We ran r2SCAN+U+rVV10 on Sr3CuO2(O2)2 in P2_1/c and found that its magnetic moment per atom is 0.0 Bohr magnetons per atom.

When the (001) surface plane of Na3BN2 in P2_1/c is calculated with r2SCAN, the ionisation energy is 2.5 eV.